First-principles data

a-Se-As-Te (39 at.% As and 9 at.% Te, balance Se) by r2SCAN+rVV10 (remark: a learned potential made the glass) -> ε∞ 10.0, ε(0) 15.6